Simulation summary

MACE-MPA-0 (machine-learned potential) predicts that monoclinic PtPd3Zr4Ge4 [No. 6] has a ΔH_f of -0.93 eV/atom.
LAK predicts that Cs2NiPdC4N4Br2 [I4/mmm] (remark: doubtful: it includes the strain energy of another functional's geometry) has a ΔH_f of -0.55 eV/atom.